{"compound": "oxygen vacancy in W(110)/amorphous Al₂O₃/W(110) capacitor stack", "system": "amorphous Al₂O₃ region, 8.4 Å away from the last atomic plane of the electrode at interface 2, bonded to 3×Al, 8.8×10¹³ cm⁻²", "method": "LAK", "remark": "one site in one model; another charge is nearly as low; unstable Bader basins", "electron transfer to the electrode from the defect (QTAIM/Bader), number of electrons": 0.59}